At the r2SCAN level, Ni-site Mo at the coincidence interface of NiAl(110) on O-terminated α-quartz SiO2(0001) (most open Ni site, solute density 1/1.74 nm⁻², coincidence cell 15:8, twist 30°, ε(SiO2) = 2.9%, 0.8%) (remark: not checked against measurements; an idealized interface, with no sites tried inside the SiO2; the partner has distorted) shows a segregation energy relative to a substitutional site in bulk NiAl (negative = favorable segregation) of 0.19 eV.
At the PBEsol level, Co substituting for Al at the Σ5 (210)[001] symmetric tilt grain boundary in NiAl with the CsCl structure (one impurity atom per 0.73 nm²) (remark: not checked against measurements) shows a ΔE_seg for the lowest-energy segregation site, bulk NiAl substitutional reference (negative = attractive) of -0.35 eV.
According to RPBE, copper on Ni sites in the NiAl(110) / Ta-terminated WC-type TaN(0001) coincidence interface (areal solute density 1/1.51 nm⁻², commensurate 13:20 surface cells, θ = 16.1°, ε(TaN) = 1.5%, -0.6%) (remark: not checked against measurements; an idealized interface, with no sites tried inside the TaN) has a ΔE_seg for the lowest-energy segregation site, bulk NiAl substitutional reference (negative = attractive) of -0.19 eV.